| Compound | System | Functional | Remark | O K-edge absorption onset at a cross section of 0.25 Mb [eV] | Absorption-weighted mean photon energy ⟨E⟩ at the O K edge from 528 to 548 eV [eV] | Position of the 1st of 2 absorption peaks at the O K edge [eV] | Energy of the 2nd of 2 peaks in the O K-edge XANES [eV] |
|---|---|---|---|---|---|---|---|
| amorphous phase of InGaZnO4 (270 K/ps quench) | O atom (of a hydroxyl; neighbours Zn at 1.98 Å (which has 4 O), Zn at 1.99 Å (5 O), In at 2.13 Å (5 O); H at 1.030 Å; 1.03 Å from the defect) at interstitial H (charge +1; as a hydroxyl; nearest metals Zn at 2.4 Å, Zn at 2.5 Å, Zn at 2.6 Å, Ga at 2.6 Å and In at 2.6 Å), 1 eV broadening applied, energy calibrant: measured ZnO peak | r2SCAN with half a core hole | such values missed their lab check; a learned potential made the glass | 533.24 | 540.65 | 537.1 | 542.0 |